CdRh3Hf2(10-10) surface in P-3m1 / r2SCAN meta-GGA / γ_surf 1.85 J/m²
SnNiCoSc in F-43m / r2SCAN meta-GGA / Wulff shape elongation 1 / flatness of the minimum-surface-energy crystal shape 1 / average surface energy γ_avg of the Wulff particle 1.597 J/m² / formation energy of a 5-nanometer particle -0.273 eV/atom / sphericity of the equilibrium crystal shape 0.94
VNb3(111) surface in Fm-3m / r2SCAN meta-GGA / γ_surf 2.55 J/m²
SnPdPr in Pnma / r2SCAN meta-GGA (remark: 4f moments left out) / total magnetic moment per atom 0.00 μ_B/atom
BeHg2Te3 in Cc / r²SCAN+rVV10 / K0 48 GPa
GaNi2S3 in Pnma / r2SCAN meta-GGA / D_calc 4.43 g/cm3 / decomposition energy (negative if stable) 66 meV atom⁻¹ / cohesive energy (E_coh) 4.05 eV/atom / electronic density of states at the Fermi level N(EF) 0.37 per eV per atom
TiGeTe6 in C2/m, interstitial H / r²SCAN+rVV10, against HSE06's band edges / depth of the defect's deepest level from the nearer band edge 0.11 eV / donor ionization energy ΔED from the conduction band edge 0.11 eV / acceptor energy level EA measured from the top of the valence band 0.45 eV / ΔE_form(H_i, q = +1) at the VBM 1.30 eV
ScZrPb in P4/nmm / r2SCAN meta-GGA / D_calc 7.80 g/cm3 / decomposition energy (negative if stable) -22 meV atom⁻¹ / cohesive energy (E_coh) 4.66 eV/atom / electronic density of states at the Fermi level N(EF) 0.45 per eV per atom
Sn8TiHf7O32(211) surface in Fmmm / r2SCAN meta-GGA / γ_surf 1.62 J/m²
AlLu3O6 in R-3 / G0W0@r²SCAN, before the exciton / theoretical G0W0 band gap without excitonic effects 6.74 eV
TaGaSrBaO6 in F-43m / r2SCAN meta-GGA / r2SCAN high-frequency relative permittivity 4.33
stannite ZnCu2GeS4 / r²SCAN with spin-orbit coupling / r2SCAN spin splitting at the valence band maximum 0.000 meV / linear spin-splitting coefficient at the valence band maximum (r2SCAN) 0.06 eV Å / Rashba character of the spin texture around the valence band maximum in r²SCAN 0.00 % / r2SCAN spin splitting at the conduction band minimum 0.000 meV / r2SCAN k-linear spin-splitting coefficient at the CBM 0.09 eV Å